Simulation summary

With r2SCAN+rVV10, we obtain for the beta-TeO2(001) surface (Pbca, #61) a semilocal electron affinity χ = E_vac − EC of 3.33 eV and a semilocal IP of 5.93 eV. With r²SCAN, we obtain for the Ba12Zn12ZrTiS28(110) surface (I4/m, #87) a surface formation energy of 0.55 J m-2. With HSE, we obtain for RbTaTeO6 (P2/c, #13) a formation energy per atom of -2.00 eV per atom. With GGA-PBEsol, we obtain for the RbNi2P4(321) surface (I4/mmm, #139) (no spin) a surface formation energy of 0.63 J m-2.